First-principles data

Q: What does LAK on r2SCAN geometries give for an O atom (bonded to 4 In at 2.12 to 2.27 Å) in a-In-Ga-O (cation ratio In:Ga = 2:1) (defect-free, quenched sample 8) (remark: such values missed their lab check; a learned potential made the glass)?
A: The NQCC C_Q for ¹⁷O is 3.51 MHz.

Task: estimate the LC-ωPBE-D3(BJ)/SMD//B3LYP-D4 result for the aqueous oxidation of the Si-C bond of Si(OH)2F-CH3 (a cluster model of a low-k organosilicate) by peracetic acid (3 further explicit waters, etchant at 1 mol/L, an alternative to the lowest path found, multistep oxidation) (remark: this method missed its lab check).
Answer: activation free energy at 25 °C (largest rise from the reactants or any earlier minimum) 182.5 kJ/mol

Q: What does r²SCAN give for As on Mg's site in MgZn3Se4 [P-43m] (an ordered alloy)?
A: The number of unpaired electrons per defect of charge +2 is 1, the number of unpaired electrons per defect of charge +1 is 0.0, the number of unpaired electrons per defect of charge 0 is 1, the number of unpaired electrons per defect of charge -1 is 0.0, the on-site magnetic moment of As in the +2 charge state, integrated over the PAW sphere is 0.07 Bohr magnetons and the on-site magnetic moment of As in the 0 charge state, integrated over the PAW sphere is 0.35 Bohr magnetons.

Q: What does HSE06 on r2SCAN geometries give for an O atom (bonded to 3 Ga; 2.04 Å from the defect) at an O vacancy with two H 4.0 and 5.8 Å away (charge +2; as one H on metal and a hydroxyl; the missing O was bonded to 3 Ga; the metals nearest to the vacant site are Ga at 2.1 Å, Ga at 2.2 Å, Ga at 2.6 Å, Ga at 2.8 Å and Ga at 3.0 Å) in a-In-Ga-O (cation ratio In:Ga = 1:5) (remark: such values missed their lab check; a learned potential made the glass; includes a lasting rearrangement of the glass)?
A: The NQCC C_Q for ¹⁷O is 5.10 MHz.

Q: What does HSE06 on r2SCAN geometries give for an O atom (bonded to 1 In and 3 Zn; 2.94 Å from the defect) at an O vacancy holding one H (charge +1; as H on metal; the missing O was bonded to 3 In; nearest metals In at 1.9 Å, In at 2.3 Å, In at 2.6 Å, Zn at 3.3 Å and Zn at 3.3 Å) in a-In-Zn-O (cation ratio In:Zn = 1:1) (remark: such values missed their lab check; a learned potential made the glass; includes a lasting rearrangement of the glass)?
A: The NQCC C_Q for ¹⁷O is 2.19 MHz.

Q: What does HISS give for the complex of Cl with a Si dangling bond (three Si neighbors) in the vicinity of the Si(001)/HfSiO4 interface (0.6 Å into the Si from interface 2, the lower (001) face of Si against HfSiO4) (remark: one site in one model; the site was built around H, so may be tight; a lower structure may be missing; not checked against measurements)?
A: The E_b(Cl) at constant q = 0 (vs. free Cl atom, E_b > 0 means bound) is 3.85 eV, the binding energy E_b with respect to a free Cl atom (E_F at the Si VBM, E_b > 0 if bound) is 3.65 eV, the E_bind (isolated Cl atom reference, E_F = E_V + E_g/2 of Si, > 0 if bound) is 3.85 eV and the Cl binding energy with respect to the isolated atom, Fermi energy at the conduction-band edge of Si (positive if binding is favourable) is 3.65 eV.

Task: estimate the TASK on r2SCAN geometries result for the P-4m2 phase of GaAlAs2 in which carbon substitutes for 12.5% of the aluminum atoms (1.4×10²¹ dopants per cm³) (ordered alloy, periodic array of neutral dopants, at the undoped r2SCAN lattice, no spin-orbit coupling) (remark: not checked against measurements).
Answer: calculated average energy above E_v of the dopant-induced gap band in the minority-spin channel 1.63 eV, calculated offset from the valence band maximum to the lower edge of the minority-spin in-gap dopant band 1.18 eV, calculated energy from the top of the valence band to the top of the minority-spin impurity band within the bandgap 1.79 eV, fractional occupancy of the in-gap impurity band in the minority-spin channel 13 %, C character of the minority-spin in-gap impurity band 22 % and proportion of the impurity-induced minority-spin gap states on the carbon atom's nearest neighbours 39 %

Task: estimate the RPBE result for cadmium monosulfide [P6_3mc] (wurtzite structure, in shear on (10-10) along [-12-10], other stresses relaxed) (remark: not checked against measurements).
Answer: critical engineering shear strain at the stress peak 29.8 %

Q: What does RPBE//rev-vdW-DF2 give for the loss of one H atom from adsorbed HCOOH to the Mo(321) surface, leaving COOH* and H*, at a CH2CHCH2 precoverage of 2.7 per nm² (1.11 nm² cell) (remark: the barrier may be too high, as the path starts above the reactants' lowest state; any barrier to entering the layer is left out)?
A: The transition-state energy relative to the gas-phase reactant is 0.09 eV.

Task: estimate the harmonic transition-state theory on r2SCAN+rVV10//rev-vdW-DF2 result for the reaction CH3CH(CH2)CH3* → CH3C(CH2)CH3* + H* on Al-terminated Al3Ta(110) precovered with 17.2 Al per nm² (1.4 nm² cell) (remark: the same calculation in rev-vdW-DF2 missed its lab check on clean surfaces' barriers).
Answer: base-10 logarithm of the per-site reverse rate constant in s⁻¹ at 300 °C and unit coverages 7.3

Q: What does rev-vdW-DF2 give for the reaction HCl* + O* → OH* + Cl* on Al-terminated θ-CuAl2(001) precovered with 13.7 O per nm² (1.46 nm² cell) (remark: the layer has a lower arrangement that the search missed; the saddle has no imaginary mode on a rigid slab; the surface itself rearranges; the layer rearranges into a higher form than its reference, and a lower one may exist; may include a further rebuilding of the surface)?
A: The Cl–H distance in the transition state, breaking bond is 1.41 Å, the transition-state H–O distance for the bond being formed is 1.60 Å and the q_ads(TS), net Bader charge is -1.74 e.

Q: What does PBEsol ΔSCF on r2SCAN geometries give for Zr-site Os (OsZr) in baddeleyite (zirconium(IV) oxide) (charge -2, atom: Zr with 7 O at 2.03 to 2.45 Å and 1 Os at 2.79 Å, 2.8 Å from the defect) (remark: such values missed their lab check, which had only other elements)?
A: The Zr 3d BE shift vs. pristine crystal is -1.07 eV.